Calculated properties

At the B2GP-PLYP-D3(BJ)//ωB97X-D3(BJ) level, the gas-phase dissociative electron attachment e⁻ + MgCp(NHMe) → Mg(NHMe) + Cp⁻ (remark: not checked against measurements) shows an Eth (thermochemical, 0 K) of 1.73 eV.